Calculated properties

We ran HISS on v(O)–Nb(Hf) in monoclinic HfO2 [#14] (at the O site with 3 Hf neighbors (average distance 2.08 Å), spin moment 0 μB in the +3 charge state and 1 μB in the +2 charge state) (remark: the pair isn't bound at some charges; such values missed their lab check) and found that its Franck–Condon shift d_FC in charge state +3, from the geometry of charge state +2 is 1.15 eV, its Huang–Rhys factor for lattice relaxation after the charge-state change +2 → +3, evaluated in charge state +3 is 25, its effective vibrational quantum ħΩ at charge +3 along the generalized coordinate Q between charge states +3 and +2 is 41 meV, its Franck–Condon shift d_FC in charge state +2, from the geometry of charge state +3 is 1.18 eV, its Huang–Rhys factor for lattice relaxation after the charge-state change +3 → +2, evaluated in charge state +2 is 24 and its effective vibrational quantum ħΩ at charge +2 along the generalized coordinate Q between charge states +3 and +2 is 43 meV.
When the point defect Pb(Si) in low quartz (SiO2) (M_tot = 1 μ_B at q = -1, M_tot = 0 μ_B at q = -2) is calculated with HSE (remark: such values missed their lab check), the Franck–Condon shift d_FC in charge state -1, from the geometry of charge state -2 is 1.89 eV and the Franck–Condon shift d_FC in charge state -2, from the geometry of charge state -1 is 1.78 eV.
We ran DD-r2SCAN on interstitial Pt in beta-Si3N4 [P63/m] (net spin 0 μB at charge +2 and 1 μB at charge +1) (remark: the spin is unsure; a lower electronic state was found; such values missed their lab check) and found that its Franck–Condon shift d_FC in charge state +2, from the geometry of charge state +1 is 1.03 eV, its Huang–Rhys factor for lattice relaxation after the charge-state change +1 → +2, evaluated in charge state +2 is 17, its effective vibrational quantum ħΩ at charge +2 along the generalized coordinate Q between charge states +2 and +1 is 55 meV, its Franck–Condon shift d_FC in charge state +1, from the geometry of charge state +2 is 1.11 eV, its Huang–Rhys factor for lattice relaxation after the charge-state change +2 → +1, evaluated in charge state +1 is 20 and its effective vibrational quantum ħΩ at charge +1 along the generalized coordinate Q between charge states +2 and +1 is 49 meV.
We ran HSE on the point defect O(i) in 4H-SiC [#186] (spin magnetic moments of 1 and 0 μB in charge states -1 and -2, respectively, metastable in charge state -1) (remark: one charge is never the lowest (negative U); such values missed their lab check) and found that its Franck–Condon shift d_FC in charge state -1, from the geometry of charge state -2 is 0.51 eV, its Huang–Rhys factor for lattice relaxation after the charge-state change -2 → -1, evaluated in charge state -1 is 9.5, its effective vibrational quantum ħΩ at charge -1 along the generalized coordinate Q between charge states -1 and -2 is 48 meV, its Franck–Condon shift d_FC in charge state -2, from the geometry of charge state -1 is 0.99 eV, its Huang–Rhys factor for lattice relaxation after the charge-state change -1 → -2, evaluated in charge state -2 is 15 and its effective vibrational quantum ħΩ at charge -2 along the generalized coordinate Q between charge states -1 and -2 is 61 meV.
When v(N)–Sc(Ga) in wurtzite GaN [#186] (M_tot = 0 μ_B at q = +1, M_tot = 1 μ_B at q = 0) is calculated with DD-r2SCAN (remark: such values missed their lab check), the Franck–Condon shift d_FC in charge state +1, from the geometry of charge state 0 is 0.67 eV, the Huang–Rhys factor for lattice relaxation after the charge-state change 0 → +1, evaluated in charge state +1 is 20, the effective vibrational quantum ħΩ at charge +1 along the generalized coordinate Q between charge states +1 and 0 is 28 meV, the Franck–Condon shift d_FC in charge state 0, from the geometry of charge state +1 is 0.66 eV, the Huang–Rhys factor for lattice relaxation after the charge-state change +1 → 0, evaluated in charge state 0 is 19 and the effective vibrational quantum ħΩ at charge 0 along the generalized coordinate Q between charge states +1 and 0 is 29 meV.